Simulation summary

At the r2SCAN+rVV10 level, tetragonal (P42/nmc) ZrO$_{2}$ with uncompensated O vacancies on 1.56% of the O sites (epitaxially matched to polar-phase (001) at +2% in-plane biaxial strain, oriented to minimize its own energy, Zr$_{32}$O$_{63}$ cell) (remark: not checked against measurements; the tetragonal cell is distorted, and is tetragonal only on average) shows a mean optical permittivity of 4.99.
According to r2SCAN meta-GGA, the Si–vacancy complex ($\mathrm{Si_{Ge}}$–$\mathrm{V_{Ge}}$) in rutile GeO$_{2}$ [P4$_{2}$/mnm, No. 136] (charge -4, C1 but nearly Cs symmetry, local vibrational mode: the only one, mostly of atoms other than the defect's Si) (remark: its lab check passed, but had no case like this) has an isotope shift of the harmonic wavenumber (³⁰Si in place of ²⁸Si at the defect's Si) of -2.8 cm-1 and an isotope shift of the harmonic wavenumber (¹⁸O in place of ¹⁶O at an O 1.66 Å from the defect's Si) of -34.9 cm-1.
According to r2SCAN ΔSCF on r2SCAN+rVV10 geometries, a C atom (in CH3AlCl; bonded to 3 H and Al) of the adsorbed product of the step O-H* + AlMe2Cl → O-AlMeCl* + CH4 on hydroxylated α-cristobalite SiO$_{2}$(101) (single silanols, 4.9 OH/nm²) (areal coverage of 0.61 per square nanometer) (remark: its lab check passed, but had no case like this; the product may have lower forms) has a core-level C 1s binding energy (from the vacuum level of the adsorbate-free surface, calibrated to one measured line) of 289.27 eV.
At the PBE0-D3(BJ) level, the gas-phase reaction SiHMe(OEt)2 + NH3 → SiH(NH2)(OEt)2 + CH4 (remark: not checked against measurements; the barrier from the reactants' complex may be much higher) shows an activation enthalpy at 298 K (one step, from separated reactants) of 181.1 kJ/mol and an activation entropy at 298 K and 1 bar (one step, from separated reactants) of -172 J/(mol K).
At the r2SCAN+rVV10//rev-vdW-DF2 level, the reaction Ti(CH3)Cl3(g) + 21/2 SiH2Cl2(g) → TiSi2(s) + SiCl3CH3(g) + 6 SiHCl3(g) + 3/2 SiCl2(g) + 15/2 H2(g) (remark: this method missed its lab check, putting depositions too far uphill) shows an electronic reaction energy of 1.01 eV, a reaction free energy with each gas at 1 bar (200 °C) of -1.16 eV, a reaction free energy with each gas at 1 bar (300 °C) of -1.54 eV and a reaction free energy with each gas at 1 bar (400 °C) of -1.94 eV.
At the PBEsol on HSE06 geometries level, the Zr self-interstitial ($\mathrm{Zr_{i}}$) in baddeleyite (ZrO$_{2}$) (charge +1, spin 1/2, about C1 symmetry, nucleus: Zr with 7 O at 2.13 to 2.44 Å and 2 Zr at 2.57 to 2.76 Å, part of the defect and with the most spin) (remark: hardly checked against measurements for such a metal; the orbital term is left out, and may be large; the isotropic part lacks core polarization) shows an axial ⁹¹Zr hyperfine coupling b (A∥ = a + 2b) of -16.8 MHz.
According to HSE06 on r2SCAN geometries, hydrogen interstitial at the Ga-core 30-degree Shockley partial in GaAs [F-43m, No. 216] (Burgers vector 1/6⟨112⟩, line along ⟨110⟩, glide plane (111), core structure: glide set, with its core atoms paired along the line, one defect per 16.0 Å of line) (remark: the same calculation in r2SCAN missed its lab check in Si; includes the potential of a charged line, which depends on the cell) has a binding energy to the dislocation (positive if they attract, charge +1) of 1.59 eV.
At the r2SCAN+rVV10 level, ZnMe2 adsorbed on Ir(111), with a quarter layer of O in fcc hollows (2×2) (coverage 0.98 per nm², reacted: split into ZnCH3 (on Ir) and CH3 (on Ir), 1 Zn-C bond opened) shows a net Bader charge on the adsorbate's original atoms of 0.32 e and a work function change on adsorption of -0.26 eV.
At the r2SCAN meta-GGA level, the C–Si complex ($\mathrm{C_{Al}}$–$\mathrm{Si_{Al}}$) in alpha-Al$_{2}$O$_{3}$ (q = +2) (remark: such values missed their lab check) shows an initial-state O 1s binding-energy shift from the perfect crystal (mean over 3 atoms 1.6 Å from the defect's centre) of 0.26 eV, an initial-state O 1s binding-energy shift from the perfect crystal (mean over 3 atoms 2.1 Å from the defect's centre) of 3.26 eV, an initial-state O 1s binding-energy shift from the perfect crystal (mean over 3 atoms 3.1 Å from the defect's centre) of 0.69 eV, an initial-state O 1s binding-energy shift from the perfect crystal (mean over 2 atoms 3.5 Å from the defect's centre) of 0.88 eV and an initial-state O 1s binding-energy shift from the perfect crystal (mean over 3 atoms 4.2 Å from the defect's centre) of 0.82 eV.
According to LAK on r2SCAN geometries, SnO$_{2}$ (P42/mnm) doped on the O site at an atomic ratio Br/(Br+O) of 3.12% (1.7×10²¹ cm⁻³) (periodic array of neutral dopants, at the undoped r2SCAN lattice, site symmetry m, no spin-orbit coupling) (remark: the same calculation in HSE06 missed its lab check; another form is close in energy, and other methods may prefer it) has a Fermi level above the valence band edge of 3.702 eV, a rise of the absorption edge of 1.749 eV, an optical effective mass of the electrons of 0.474 m_e and a unscreened plasma energy of 2.24 eV.
At the PBEsol ΔSCF on HSE06 geometries level, the mean line of the regular Si atoms inside the amorphous Si3N4 in a stack of Si$_{3}$N$_{4}$ on (111) silicon (remark: one small model of the interface; includes this model's interface dipole) shows a core-level Si 2p binding energy (from the valence band maximum of Si, calibrated to one measured line) of 101.97 eV.
At the r2SCAN+rVV10 level, the ligand transfer F* + TiCl4 → Cl* + TiFCl3, which hands Cl to a top Sn atom (originally bonded to 6 F) on SnF$_{4}$(001) (cell area 1.65 nm²) shows a Cl-Sn distance at the transition state (a bond that the reaction forms) of 2.84 Å, a Ti-F distance at the transition state (a bond that the reaction forms) of 2.21 Å, a Ti-Cl distance at the transition state (a bond that the reaction breaks) of 2.33 Å, a F-Sn distance at the transition state (a bond that the reaction breaks) of 1.95 Å and a lower bound on the transition state's imaginary frequency of 57 cm-1.
According to harmonic transition-state theory on optB88-vdW//rev-vdW-DF2, the splitting of CH$_{3}$C(C)CH* into CH$_{3}$CC* and CH* on the Mo$_{5}$Si$_{3}$(110) surface with silicon as the outermost layer (remark: the same calculation in rev-vdW-DF2 missed its lab check on barriers) has a log10 of the forward rate constant in s⁻¹ (200 °C) of 4.7, a log10 of the forward rate constant in s⁻¹ (300 °C) of 6.1, a log10 of the forward rate constant in s⁻¹ (400 °C) of 7.1 and a log10 of the backward rate constant in s⁻¹ (300 °C, per site at unit coverages) of 4.1.
At the ωB97M-V/C-PCM//B3LYP-D4 with no outer waters level, [Fe(H$_{2}$O)$_{6}$]³⁺(aq) + C$_{5}$H$_{7}$O$_{2}$⁻(aq) ⇌ [Fe(C$_{5}$H$_{7}$O$_{2}$)(H$_{2}$O)$_{4}$]²⁺(aq) + 2 H$_{2}$O (ligand, in any protonation state: acetylacetonate) (remark: the same calculation in ωB97M-V/SMD missed its lab check) shows a log10 of the binding constant at 25 °C of 35.9.
At the r2SCAN+rVV10 level, magnesium- and hafnium-codoped wurtzite AlN, with 16.7% and 16.7% of cation sites occupied, respectively ((0001) film, -1% epitaxial strain, one Al$_{32}$Mg$_{8}$Hf$_{8}$N$_{48}$ SQS supercell, single-domain state) shows a clamped-ion piezoelectric constant e33 of -0.51 C/m², an internal-strain part of the piezoelectric constant e33 of 2.56 C/m² and a clamped-ion elastic constant C33 of 413 GPa.
At the optB86b-vdW level, parallel-stacked bilayer H-MoTe$_{2}$ (AbA BcB) (vertical pressure P$_{z}$ = 0.5 GPa, site labels in bottom-up order, uppercase anions) (remark: not checked against measurements) shows a valence band maximum relative to the vacuum above of -4.998 eV and a conduction band minimum relative to the vacuum above of -4.029 eV.
At the r2SCAN+rVV10 level, epitaxial Ti strained to the in-plane lattice of Ta(100) (remark: this method missed its lab check on wetting) shows an energy per atom to add monolayer 1 from the unstrained bulk metal (negative if it wets) of -0.62 eV, an energy per atom to add monolayer 2 from the unstrained bulk metal of 0.24 eV, an energy per atom to add monolayer 3 from the unstrained bulk metal of 0.06 eV, a change in surface energy from the first monolayer, against the bulk metal of -0.91 J/m², a binding energy per atom of the first monolayer against free atoms (positive if bound) of 5.49 eV and an energy per atom to bury the first monolayer under the substrate's top layer of 0.87 eV.
At the binary-encounter-Bethe (BEB) theory on Hartree-Fock orbitals with an ωB97M-V threshold level, gaseous BiBr2 (name: bismuth dibromide) (remark: not checked against measurements) shows an electron-impact ionization rate coefficient (Maxwellian electrons, kT = 2 eV) of 6.3e-16 m³/s, an electron-impact ionization rate coefficient (Maxwellian electrons, kT = 3 eV) of 4.5e-15 m³/s, an electron-impact ionization rate coefficient (Maxwellian electrons, kT = 5 eV) of 2.5e-14 m³/s and an electron-impact ionization rate coefficient (Maxwellian electrons, kT = 10 eV) of 1.1e-13 m³/s.
According to ωB97M-V/C-PCM//B3LYP-D4, the aqueous cleavage of the Si-N bond of Si(NH2)2F-N(SiH3)2 (a cluster model of silicon nitride) by water (helped by H3PO4) (3 further explicit waters, etchant at 1 mol/L, associative path) (remark: this method missed its lab check; the change with temperature is unreliable; ωB97M-V's Si-N barriers are far below those from measured etch rates) has a log10 of the Eyring rate per bond in s⁻¹ (80 °C, 1 mol/L of etchant) of 5.9 and a log10 of the Eyring rate per bond in s⁻¹ (160 °C, 1 mol/L of etchant) of 5.2.
According to r2SCAN meta-GGA, a Zn atom (with a share of the trapped electrons; neighbours O at 1.98, 2.06 and 2.15 Å; nearest metal Zn at 2.44 Å; 1.75 Å from the defect) at an O vacancy holding one H (charge -1; as H on metal; the missing O was bonded to 4 Zn; nearest metals Zn at 1.3 Å, Zn at 1.7 Å, Zn at 1.7 Å, Zn at 2.8 Å and In at 3.3 Å) in amorphous indium zinc oxide with an atomic In:Zn ratio of 1:3 (remark: not checked against measurements; a learned potential made the glass; it may ionize in a larger cell; metals trap two of the electrons, and in HSE06 such forms are almost never as stable as charge +1; includes a lasting rearrangement of the glass; without the cell's charged background, about 0.2 eV higher per unit of positive charge; with the core hole its sign may differ) has an initial-state Zn 1s binding-energy shift (relative to its element's mean in the defect-free film) of 0.51 eV and an initial-state Zn 1s binding-energy shift (relative to the same atom without the defect) of 0.42 eV.
According to HSE06 on r2SCAN+rVV10 geometries, wurtzite AlN containing 16.7 at.% indium relative to total cations ((0001) film, +2% biaxial strain, Al$_{40}$In$_{8}$N$_{48}$ SQS cell, homogeneous polarization switching via the h-BN-like structure) (remark: not checked against measurements) has a switching barrier of 365.2 meV per formula unit.
According to r2SCAN+rVV10, isolated Li adatom on an unsupported InSe monolayer (remark: depends on the cell's size; not checked against measurements) has a binding energy of the free neutral atom to the sheet (positive if bound) of 1.82 eV.
According to ωB97M-V//r2SCAN+rVV10, the reaction N-H* + Hf(NMe2)4 → N-Hf(NMe2)3* + HNMe2 (first ligand exchange) on AlN(10-10), outermost Al atoms each bonded to one NH$_{2}$, outermost N atoms each bonded to one H (surface supercell of 0.93 nm²) (remark: r2SCAN+rVV10 missed its lab check on barriers; a higher saddle may lie on the way; crowded by its periodic images) has an activation barrier (from the adsorbed state) of 0.69 eV, a transition-state energy (relative to the separated reactants) of -0.48 eV, a reverse barrier (from the adsorbed products) of 0.98 eV and an overall barrier (largest rise from any state to a later one, desorption included) of 0.69 eV.
According to HSE06 ΔSCF on r2SCAN+rVV10 geometries, a C atom (bonded to 3 H and N; one of 6 alike) of intact adsorbed Al(NMe2)3 on pristine p(2×2)-reconstructed Si(100) with buckled dimers (areal coverage of 0.85 per square nanometer) (remark: not checked against measurements) has a core-level C 1s binding-energy shift (relative to C bonded to 3 H and N in gaseous Al(NMe2)3) of -0.20 eV.
According to r2SCAN meta-GGA, an In atom (bonded to 7 O; 3.64 Å from the defect) at an O vacancy holding two H (charge 0; as two H on metals; the missing O was bonded to 3 In and 1 Zn; nearest metals In at 2.0 Å, In at 2.2 Å, In at 2.3 Å, Zn at 3.1 Å and Ga at 3.6 Å) in amorphous In-Ga-Zn oxide (In:Ga:Zn = 2:1:1) (remark: not checked against measurements; a learned potential made the glass; with the core hole its sign may differ) has an initial-state In 1s binding-energy shift (relative to its element's mean in the defect-free film) of -0.23 eV and an initial-state In 1s binding-energy shift (relative to the same atom without the defect) of 0.00 eV.
At the optB88-vdW//rev-vdW-DF2 level, AlHI adsorbed on Al/Ni-terminated NiAl(110) (remark: the same calculation in rev-vdW-DF2 missed its lab check) shows a formation energy (against Al(s) and HI(g)) of -2.14 eV.
According to DD-RSH-CAM, a vanadium atom occupying a Be lattice site in bromellite (BeO) (remark: this method missed its lab check) has a highest stable charge of 3 e.
At the r2SCAN+rVV10 level, a wurtzite AlN(0001) film sandwiched between two Ta(110) electrodes under short-circuit boundary conditions (8 cation monolayers, single-domain state, abrupt contacts to body-centred cubic Ta strained onto the film) (remark: not checked against measurements) shows an out-of-plane electric field in the film (negative if it opposes the polarization) of 3.8 MV/cm.
According to HSE06 on r2SCAN+rVV10 geometries, monoclinic (P21/c) Hf0.5Zr0.5O2 with Gd on 3.12% of the cation sites and Ta on 3.12% of the cation sites (stress-free, one quasi-random Hf15Zr15GdTaO64 cell) (remark: not checked against measurements; 4f levels left out) has a highest filled level relative to the polar Pca21 phase's (aligned at the anions) of 0.00 eV and a lowest empty level relative to the polar Pca21 phase's (aligned at the anions) of -0.11 eV.
According to r2SCAN-D4/SMD//B3LYP-D4, the combined attack of HF and H$_{3}$O⁺ in water that cleaves the Ti–N bond of the oxidized titanium nitride surface model Ti(OH)$_{3}$-NHTi(OH)$_{3}$ (pathway with the new ligand coordinating to the metal first, 3 additional explicit waters, preformed etchant complex at 1 mol/L) (remark: this method missed its lab check; the metal has fewer neighbors than in many solids, so may react far more easily than its film; the metal may hold too few waters; ωB97M-V's barriers on metals are below measured ones; forms with a further bridge, which can be much lower, were left out) has a Gibbs energy barrier at 25 °C (largest rise from the reactants or any minimum reached first) of 15.0 kJ/mol and a log10 of the Eyring rate per bond in s⁻¹ (25 °C, 1 mol/L of preassociated etchant) of 10.2.
At the rev-vdW-DF2//r2SCAN+rVV10 level, the etch step *PH + HI(g) → I (on 1 P) + *PH-H (HI splitting its H-I bond) on InP(100)-(2×2), ending in P dimers with one H each (cell area 1.39 nm²) (remark: not checked against measurements) shows an adsorption energy before reaction (negative if bound) of -0.31 eV and a reaction energy (from the separated reactants to the product) of 0.36 eV.
According to optB88-vdW//rev-vdW-DF2, the reaction CH2CH* → CH2* + CH* on Rh(111) (remark: not checked against measurements) has a reaction energy (each species adsorbed separately) of -0.21 eV.